Computed values

Task: estimate the r²SCAN result for Co4Pd3Ni3 (space group P3m1) (-2% uniaxial strain along [11-20]).
Answer: average DOS within approximately ±0.2 eV of the Fermi level 0.991 states/eV per atom, spin polarization around the Fermi energy -70.37 % and maximum spin magnetic moment on a single atom 2.049 μ_B

Task: estimate the DFT-LDA result for ZnSiSe (space group P3m1).
Answer: E_form 0.03 eV/atom